Compound	Symmetry	Case	Theory	Remark	Result
Pt7Si4	#187	-	rSCAN	-	N(E) within ~0.4 eV of EF 0.358 states/eV per atom
hexagonal PtPb	-	-	DFT (PBEsol)	-	N(E) within ~0.2 eV of EF 0.473 states/eV per atom; average Fermi velocity 8.421 10⁵ m/s
Ag2I3	#167	-	PBE+SOC	-	N(E) within ~0.2 eV of EF 1.067 states/eV per atom
GeHfO4	#216	-	MACE-MPA-0 (machine-learned potential)	-	formation energy -2.61 eV/atom
Ge6SSe2Te3	C2/m	-	PET-OMat-S (machine-learned potential)	-	formation energy -0.12 eV/atom
Mg2CdZnS4	P4/mmm	-	SevenNet-l3i5 (machine-learned potential)	-	formation energy -0.93 eV/atom
PbSiCSn	#160	-	DFT-LDA	-	cell volume per atom 20.0 Å³/atom
FeCoPtNi	#47	+1.6% strain along the [001] axis, no transverse cell relaxation	DFT (PBEsol)	doubtful	average Fermi velocity 3.387 10⁵ m/s; stress along the uniaxial loading direction (positive for tension) 5.455 GPa
Ge3Si3N8	#174	(0001) in-plane biaxial strain of +2%, no out-of-plane cell relaxation	HSE06@PBE	-	theoretical lowest direct band-gap energy E_dir 3.917 eV
SrCaHfTiO6	#216	fixed SrCaHfZrO6 cell	PW91	-	theoretical lowest direct band-gap energy E_dir 2.290 eV
SnGeO4	#65	-	CHGNet 0.3.0 (machine-learned potential)	-	shear modulus (VRH average) 67.28 GPa; VRH Young's modulus 179.4 GPa; VRH Poisson's ratio 0.334; longitudinal sound velocity vl (polycrystalline) 6.524 km s⁻¹; transverse acoustic velocity vT in polycrystalline form 3.261 km s⁻¹; Debye temperature (elastic) 487.2 K
Li2NiV2O7	P21	-	PBE+U	-	formation energy -2.15 eV/atom